{"compound": "B₂NP", "space_group": "#187", "method": "LDA", "bulk modulus [GPa]": 98}
{"compound": "ordered Ta₅Ge₂.₅Si₀.₅", "space_group": "#42", "system": "biaxial ε∥ = -1.2%, (001) plane", "method": "PBEsol", "calculated band gap [eV]": 0.0}
{"compound": "thallous iodide", "system": "sheet, biaxially strained in plane by +2%", "method": "PBE", "mean electron effective mass [electron masses]": 0.31}
{"compound": "K2Si2O5", "space_group": "I41/a", "system": "-2% biaxial strain in the (110) plane", "method": "PBEsol", "mean in-plane stress, positive in tension [GPa]": -1.011}